{"formula": "HfTi4C5", "sg": "#87", "case": "neutral hafnium monovacancy, 40-atom cell, from the pure elements", "xc": "optB88-vdW", "remark": "doubtful: it includes the strain energy of another functional's geometry", "formation energy [eV]": 8.68}
{"formula": "Ba5TaN4F2", "sg": "#38", "case": "neutral nitrogen interstitial, 36-atom cell, from the pure elements", "xc": "PBEsol", "formation energy [eV]": -2.56}